Relaxed structures from a DFT study of Fe on Al's site at the Al core of the 30° Shockley partial in AlAs (F-43m)

They can include metastable forms and reference structures, such as a clean host or a free molecule. Learned potentials proposed many of the starting structures, and made any amorphous part.

The defect in the dipole's cell (Al287As288Fe, net moment 3 μB), relaxed in r2SCAN:
576
Lattice="21.4726 -19.6914 0.9582 20.3661 19.6914 -0.876 0 0 16.0645" pbc="T T T"
As 12.512 9.419 -0.371
Al 14.848 10.235 -0.256
Al 28.768 10.235 -0.312
As 17.218 6.142 -0.201
As 24.185 6.131 -0.166
Al 26.496 6.949 -0.22
Al 19.543 6.952 -0.167
As 19.513 9.41 -0.186
As 26.463 9.405 -0.23
Al 21.835 10.223 -0.18
As 14.871 12.7 -0.238
As 21.834 12.682 -0.15
Al 17.204 13.516 -0.164
Al 24.148 13.498 -0.179
As 21.944 2.854 -0.081
Al 17.288 3.687 -0.131
Al 24.255 3.673 -0.101
As 17.265 15.978 -0.086
As 24.17 15.957 -0.106
Al 19.6 16.809 -0.057
Al 15.242 0.417 0.043
Al 22.07 0.399 0.044
As 12.996 -0.46 0.128
Al 26.899 -2.868 0.239
Al 13.016 -2.924 0.281
As 29.336 -6.957 0.391
As 31.679 -3.605 0.386
Al 10.743 -6.309 0.463
Al 31.664 -6.087 0.483
As 10.779 -3.897 0.469
As 8.4 -7.014 0.592
Al 6.102 -2.902 0.707
Al 34.031 -2.816 0.809
As 6.15 -0.428 0.847
Al 3.911 0.444 0.95
As 41.251 -0.417 1.039
Al 38.941 0.414 1.086
As 34.186 -0.368 1.172
As 4.236 2.887 1.201
Al 6.596 3.688 1.27
As 6.653 6.148 1.373
Al 34.529 3.746 1.46
As 34.579 6.196 1.502
As 32.222 3.02 1.627
Al 8.999 6.936 1.556
Al 11.345 10.266 1.614
As 11.441 2.82 1.666
As 13.706 6.14 1.713
Al 29.954 7.003 1.66
As 29.937 9.451 1.677
As 9.598 -0.614 1.755
Al 13.764 3.681 1.788
Al 27.725 3.68 1.843
As 20.708 6.132 1.85
As 27.662 6.142 1.781
Al 23.027 6.946 1.842
Al 16.039 6.957 1.792
As 16.02 9.418 1.764
As 22.993 9.404 1.825
Al 18.349 10.232 1.818
Al 25.307 10.217 1.786
As 18.361 12.694 1.847
As 25.298 12.674 1.813
As 18.46 2.861 1.9
As 25.42 2.857 1.912
Al 20.779 3.675 1.917
Al 20.685 13.512 1.865
As 20.735 15.973 1.944
Al 23.055 16.805 1.926
As 30.063 -0.434 1.962
Al 25.554 0.4 2.04
As 16.309 -0.414 2.107
As 23.25 -0.424 2.06
Al 11.787 0.405 2.055
Al 18.615 0.408 2.066
As 18.745 -16.817 2.185
Al 21.064 -15.988 2.155
As 21.137 -13.528 2.239
As 21.077 -3.693 2.187
Al 16.439 -2.872 2.213
Al 23.395 -2.878 2.195
Al 16.52 -12.692 2.298
Al 23.461 -12.709 2.251
As 16.527 -10.236 2.327
As 23.487 -10.248 2.282
Al 18.841 -9.422 2.283
Al 25.815 -9.433 2.328
As 18.82 -6.965 2.269
As 25.807 -6.973 2.302
Al 14.18 -6.166 2.349
Al 21.136 -6.15 2.254
As 14.14 -3.706 2.308
As 28.092 -3.694 2.286
Al 30.415 -2.834 2.325
Al 32.2 0.667 2.294
Al 28.136 -6.151 2.375
Al 9.564 -3.016 2.395
As 30.494 -10.278 2.473
Al 11.893 -9.454 2.461
As 11.879 -7.004 2.494
As 32.836 -6.947 2.52
Al 7.24 -6.209 2.613
Al 35.179 -6.155 2.72
As 7.254 -3.757 2.666
Al 7.501 0.416 2.733
As 35.233 -3.693 2.796
Al 37.587 -2.882 2.891
As 2.832 -0.42 2.961
Al 0.536 0.421 3.009
As 37.809 -0.428 3.085
Al 35.508 0.38 3.163
As 7.819 2.826 3.263
As 35.659 2.859 3.426
Al 33.431 6.994 3.533
Al 10.188 3.594 3.607
As 10.181 6.077 3.594
As 12.511 9.419 3.646
Al 31.145 3.818 3.681
As 31.103 6.252 3.666
Al 12.51 6.943 3.698
Al 28.781 10.238 3.703
As 14.944 2.857 3.836
As 28.89 2.857 3.844
As 17.211 6.134 3.815
As 24.194 6.134 3.849
Al 19.538 6.95 3.849
Al 26.506 6.955 3.793
As 19.513 9.41 3.827
As 26.471 9.413 3.784
Al 14.846 10.237 3.761
Al 21.835 10.227 3.834
As 14.866 12.702 3.782
Al 24.161 13.51 3.835
As 21.954 2.857 3.935
Al 17.277 3.676 3.888
Al 24.264 3.675 3.914
As 21.844 12.69 3.862
Al 17.2 13.514 3.857
As 17.255 15.974 3.943
As 24.216 15.976 3.905
Al 28.999 0.381 4.014
Al 19.587 16.805 3.965
As 19.803 -0.418 4.069
As 26.695 -0.423 4.079
Al 15.085 0.409 4.081
Al 22.105 0.403 4.062
As 22.216 -16.81 4.156
Al 17.594 -15.993 4.212
Al 24.548 -15.982 4.171
As 17.609 -3.695 4.217
As 24.575 -3.697 4.225
Al 19.916 -2.873 4.188
As 12.748 -0.428 4.192
As 17.665 -13.528 4.29
As 24.624 -13.522 4.262
Al 19.979 -12.705 4.255
Al 26.958 -12.707 4.329
As 19.999 -10.244 4.288
As 26.994 -10.242 4.349
Al 15.373 -9.429 4.348
Al 22.319 -9.426 4.287
As 15.353 -6.974 4.341
As 22.305 -6.967 4.27
Al 17.662 -6.152 4.279
Al 24.63 -6.154 4.297
Al 12.957 -2.883 4.301
Al 26.899 -2.871 4.264
As 13.068 -10.254 4.438
As 29.344 -6.948 4.406
As 31.704 -3.589 4.396
Al 29.329 -9.424 4.456
Al 10.688 -6.151 4.487
Al 31.673 -6.078 4.496
As 10.644 -3.659 4.499
As 8.395 -6.998 4.608
Al 6.172 -2.898 4.717
Al 34.084 -2.851 4.815
As 6.434 -0.431 4.81
Al 4.092 0.415 4.93
Al 32.289 0.664 4.891
As 41.212 -0.421 5.076
Al 38.916 0.417 5.136
As 34.436 -0.442 5.218
As 4.265 2.872 5.204
Al 6.613 3.678 5.267
As 6.662 6.142 5.377
Al 34.57 3.757 5.465
As 34.594 6.205 5.523
Al 9.003 6.938 5.565
Al 11.345 10.271 5.629
As 11.396 2.79 5.707
As 32.287 2.994 5.663
As 13.694 6.121 5.732
Al 29.958 6.999 5.7
As 29.939 9.448 5.701
Al 13.74 3.656 5.813
Al 27.728 3.682 5.841
As 27.663 6.143 5.796
Al 16.03 6.945 5.807
As 16.018 9.406 5.777
As 22.99 9.404 5.839
Al 18.347 10.225 5.832
Al 25.304 10.215 5.8
As 25.291 12.67 5.832
As 18.464 2.862 5.912
As 25.425 2.857 5.929
Al 20.781 3.677 5.928
As 20.708 6.134 5.863
Al 23.026 6.947 5.853
As 18.365 12.686 5.859
Al 20.688 13.509 5.877
Al 23.064 16.809 5.928
As 30.3 -0.356 6.014
Al 18.625 0.409 6.048
As 20.745 15.97 5.951
As 16.327 -0.421 6.059
As 23.259 -0.42 6.095
Al 25.567 0.401 6.083
As 18.743 -16.813 6.207
Al 21.061 -15.982 6.174
As 21.081 -3.69 6.211
Al 16.439 -2.877 6.212
Al 23.4 -2.875 6.217
As 21.138 -13.522 6.256
Al 16.533 -12.685 6.316
Al 23.46 -12.697 6.268
As 16.533 -10.23 6.35
As 23.491 -10.237 6.298
Al 18.846 -9.418 6.303
Al 25.82 -9.421 6.346
As 18.822 -6.96 6.291
As 25.821 -6.959 6.318
Al 14.184 -6.172 6.349
Al 21.139 -6.147 6.274
As 14.141 -3.714 6.286
As 28.128 -3.667 6.299
Al 30.457 -2.792 6.338
Al 11.657 0.391 6.273
Al 11.893 -9.458 6.445
As 11.882 -7.01 6.441
Al 28.152 -6.131 6.39
As 30.496 -10.276 6.486
As 32.834 -6.941 6.539
Al 7.233 -6.217 6.637
Al 9.535 -3.012 6.631
Al 35.179 -6.158 6.747
As 7.229 -3.77 6.718
As 35.23 -3.696 6.84
Al 37.58 -2.875 6.921
As 2.877 -0.415 6.907
Al 0.581 0.423 6.979
Al 7.366 0.441 6.955
As 37.777 -0.416 7.148
As 9.539 -0.605 7.254
Al 35.482 0.451 7.253
As 7.779 2.861 7.3
As 35.668 2.904 7.462
Al 10.164 3.611 7.636
As 10.172 6.089 7.611
Al 33.429 7.003 7.551
Al 31.149 3.725 7.703
As 31.124 6.185 7.684
Al 12.506 6.944 7.713
As 12.511 9.419 7.659
Al 28.767 10.237 7.715
As 14.966 2.86 7.848
As 17.216 6.143 7.831
Al 26.496 6.948 7.807
As 19.512 9.411 7.845
As 26.463 9.405 7.798
Al 14.85 10.226 7.776
As 14.878 12.687 7.794
As 21.946 2.856 7.949
As 28.871 2.886 7.864
Al 17.286 3.688 7.9
Al 24.257 3.675 7.926
As 24.184 6.132 7.863
Al 19.541 6.953 7.864
Al 21.833 10.224 7.851
As 21.832 12.684 7.881
Al 17.209 13.508 7.87
Al 24.146 13.499 7.852
As 17.278 15.968 7.95
As 24.168 15.959 7.926
Al 29.112 0.447 8.012
Al 19.61 16.805 7.978
As 19.765 -0.415 8.088
As 26.794 -0.406 8.087
Al 15.238 0.417 8.075
Al 22.077 0.4 8.078
As 22.23 -16.808 8.163
Al 17.613 -15.982 8.239
Al 24.561 -15.982 8.175
As 17.591 -3.688 8.235
As 24.595 -3.685 8.24
Al 19.903 -2.87 8.204
As 12.993 -0.46 8.159
As 17.673 -13.519 8.311
As 24.63 -13.522 8.269
Al 19.987 -12.699 8.275
Al 26.965 -12.715 8.339
As 20.007 -10.239 8.305
Al 22.326 -9.421 8.305
As 22.315 -6.961 8.286
Al 17.651 -6.147 8.296
Al 24.64 -6.144 8.312
Al 13.015 -2.924 8.312
Al 26.923 -2.86 8.276
As 26.996 -10.247 8.363
Al 15.364 -9.423 8.366
As 15.338 -6.965 8.36
As 29.342 -6.948 8.423
As 31.691 -3.587 8.426
As 13.049 -10.232 8.455
Al 29.33 -9.426 8.471
Al 10.742 -6.309 8.494
Al 31.67 -6.076 8.517
As 10.777 -3.897 8.5
As 8.399 -7.012 8.621
Al 6.101 -2.9 8.739
Al 34.056 -2.831 8.843
As 6.149 -0.427 8.879
Al 3.91 0.445 8.982
As 41.301 -0.424 9.075
Al 39.01 0.416 9.123
As 34.257 -0.382 9.212
As 4.235 2.888 9.232
Al 6.595 3.688 9.301
As 6.652 6.148 9.405
Al 34.563 3.759 9.511
As 34.59 6.207 9.541
Al 8.998 6.935 9.588
Al 11.344 10.265 9.645
As 11.44 2.82 9.698
As 32.268 2.994 9.732
As 13.706 6.14 9.744
Al 29.951 7.013 9.686
As 29.935 9.458 9.704
As 9.596 -0.614 9.786
Al 13.764 3.681 9.82
As 27.659 6.149 9.809
Al 16.038 6.955 9.826
As 16.02 9.415 9.799
Al 25.306 10.219 9.815
As 25.297 12.676 9.843
As 18.458 2.862 9.93
As 25.416 2.858 9.939
Al 20.776 3.677 9.944
Al 27.715 3.689 9.878
As 20.706 6.134 9.88
Al 23.024 6.948 9.871
As 22.991 9.406 9.855
Al 18.349 10.229 9.852
As 18.363 12.69 9.882
Al 20.686 13.51 9.9
As 20.738 15.97 9.982
Al 23.058 16.804 9.962
As 16.306 -0.414 10.137
As 23.269 -0.419 10.086
As 30.198 -0.381 10.109
Al 11.786 0.405 10.087
Al 18.61 0.41 10.093
Al 25.58 0.403 10.067
As 18.768 -16.813 10.222
Al 21.08 -15.982 10.189
As 21.083 -3.689 10.218
Al 16.438 -2.871 10.244
Al 23.402 -2.873 10.226
As 21.146 -13.522 10.272
Al 16.532 -12.685 10.333
Al 23.468 -12.703 10.284
As 23.493 -10.242 10.314
Al 18.846 -9.418 10.315
As 18.824 -6.96 10.3
As 25.817 -6.963 10.335
Al 21.141 -6.146 10.285
As 14.139 -3.705 10.34
As 28.117 -3.674 10.323
As 16.532 -10.23 10.361
Al 25.821 -9.425 10.36
Al 14.18 -6.165 10.381
Al 28.147 -6.137 10.408
Al 9.563 -3.016 10.426
Al 30.448 -2.821 10.389
As 30.494 -10.279 10.504
Al 11.892 -9.45 10.493
As 11.879 -7.001 10.526
Al 32.381 0.656 10.475
As 32.835 -6.949 10.554
Al 7.238 -6.206 10.642
Al 35.184 -6.173 10.749
As 7.253 -3.755 10.697
As 35.246 -3.718 10.823
Al 7.5 0.416 10.766
Al 37.597 -2.894 10.923
As 2.843 -0.422 11
As 37.877 -0.442 11.107
Al 0.552 0.421 11.054
Al 35.607 0.396 11.151
As 7.818 2.826 11.295
As 35.69 2.865 11.47
Al 10.188 3.593 11.639
As 10.181 6.076 11.626
Al 33.428 7.001 11.568
Al 31.113 3.848 11.725
As 31.095 6.276 11.69
Al 12.51 6.941 11.73
As 12.511 9.416 11.677
Al 28.777 10.245 11.73
As 17.211 6.134 11.849
Al 26.5 6.96 11.822
As 26.469 9.417 11.814
Al 14.846 10.234 11.797
As 14.865 12.699 11.819
As 14.944 2.858 11.868
As 28.863 2.88 11.879
Al 17.277 3.676 11.92
Al 24.255 3.678 11.94
As 24.19 6.136 11.877
Al 19.538 6.949 11.882
As 19.514 9.409 11.862
Al 21.836 10.226 11.868
As 21.845 12.688 11.897
Al 17.199 13.51 11.892
Al 24.162 13.509 11.868
As 24.217 15.974 11.94
As 21.947 2.858 11.962
As 17.255 15.971 11.981
Al 19.586 16.803 12.001
As 19.797 -0.418 12.094
As 26.704 -0.416 12.111
Al 15.085 0.41 12.112
Al 22.098 0.403 12.079
Al 29.004 0.412 12.102
As 22.222 -16.81 12.194
Al 17.617 -15.984 12.249
Al 24.552 -15.982 12.207
As 17.608 -3.695 12.248
Al 19.915 -2.873 12.217
As 12.747 -0.427 12.223
As 17.674 -13.522 12.325
As 24.625 -13.523 12.295
Al 19.987 -12.701 12.289
As 20.002 -10.24 12.321
Al 22.322 -9.424 12.319
As 22.307 -6.965 12.302
Al 17.662 -6.151 12.31
Al 24.632 -6.151 12.329
As 24.579 -3.693 12.256
Al 12.957 -2.882 12.333
Al 26.903 -2.866 12.298
Al 26.958 -12.709 12.362
As 26.992 -10.245 12.381
Al 15.373 -9.427 12.381
As 15.353 -6.973 12.373
As 29.338 -6.955 12.44
As 13.067 -10.249 12.469
Al 29.327 -9.428 12.489
Al 10.688 -6.148 12.518
Al 31.667 -6.092 12.534
As 10.644 -3.656 12.531
As 31.693 -3.611 12.45
As 8.393 -6.992 12.638
Al 6.173 -2.899 12.751
Al 34.068 -2.876 12.815
As 6.437 -0.433 12.846
Al 4.095 0.413 12.97
As 34.406 -0.453 13.086
As 41.214 -0.424 13.117
Al 38.919 0.415 13.179
Fe 32.307 0.603 13.153
As 4.266 2.871 13.24
Al 6.613 3.677 13.301
As 6.662 6.141 13.409
Al 34.52 3.742 13.487
As 34.585 6.195 13.551
Al 9.003 6.935 13.598
As 11.397 2.79 13.739
As 32.236 2.967 13.65
Al 29.946 7.02 13.724
As 29.933 9.464 13.729
Al 11.345 10.264 13.662
Al 13.741 3.656 13.846
As 13.694 6.121 13.765
As 27.653 6.155 13.826
Al 16.03 6.945 13.842
As 16.018 9.408 13.813
Al 25.305 10.214 13.834
As 18.464 2.862 13.944
Al 27.702 3.696 13.876
As 20.709 6.133 13.896
Al 23.027 6.945 13.887
As 22.991 9.403 13.872
Al 18.348 10.225 13.867
As 18.364 12.686 13.894
As 25.293 12.669 13.866
Al 20.688 13.508 13.912
As 25.404 2.859 13.956
Al 20.781 3.676 13.961
As 20.744 15.97 13.987
Al 23.063 16.808 13.963
As 16.327 -0.42 14.09
As 23.23 -0.425 14.113
As 30.262 -0.366 14.081
Al 18.625 0.408 14.077
Al 25.527 0.402 14.093
As 18.748 -16.815 14.246
Al 21.065 -15.984 14.212
As 21.075 -3.694 14.241
Al 16.439 -2.876 14.244
Al 23.392 -2.878 14.245
As 21.137 -13.524 14.291
Al 16.524 -12.69 14.347
Al 23.459 -12.7 14.302
As 23.488 -10.241 14.331
Al 18.842 -9.421 14.334
As 18.819 -6.964 14.322
Al 21.136 -6.15 14.305
As 14.141 -3.713 14.317
As 28.111 -3.682 14.334
Al 11.659 0.391 14.306
As 16.529 -10.233 14.381
Al 25.816 -9.428 14.379
As 25.812 -6.967 14.351
Al 14.184 -6.171 14.381
Al 28.142 -6.142 14.424
Al 30.43 -2.791 14.382
As 30.495 -10.28 14.518
Al 11.892 -9.454 14.477
As 11.881 -7.007 14.473
As 32.833 -6.951 14.573
Al 7.234 -6.219 14.671
Al 9.536 -3.012 14.664
Al 35.171 -6.149 14.777
As 7.231 -3.771 14.752
As 35.21 -3.682 14.865
Al 37.562 -2.872 14.947
As 2.87 -0.416 14.945
Al 0.571 0.42 15.022
Al 7.368 0.44 14.989
As 37.701 -0.407 15.155
Al 35.376 0.451 15.232
As 9.541 -0.605 15.288
As 7.78 2.86 15.333
As 35.638 2.895 15.478
As 10.173 6.089 15.644
Al 33.419 7 15.576
Al 10.165 3.611 15.67
Al 31.118 3.752 15.672
As 31.106 6.207 15.702
Al 12.507 6.944 15.747
As 14.968 2.86 15.881
As 28.847 2.879 15.88
Al 28.994 0.422 15.991
As 19.76 -0.417 16.12
As 26.699 -0.419 16.102
As 22.229 -16.812 16.202
Al 24.559 -15.984 16.211
Al 19.901 -2.872 16.235
Al 17.588 -15.99 16.264
As 17.663 -13.527 16.341
As 24.628 -13.525 16.302
Al 19.977 -12.706 16.306
As 20 -10.245 16.337
Al 22.319 -9.428 16.337
As 22.306 -6.969 16.318
Al 24.629 -6.154 16.344
Al 17.649 -6.149 16.328
As 17.589 -3.69 16.267
As 24.576 -3.697 16.271
Al 26.963 -12.719 16.372
As 26.993 -10.253 16.395
Al 15.36 -9.425 16.397
As 15.336 -6.967 16.392
As 13.046 -10.234 16.485
Al 29.327 -9.432 16.504
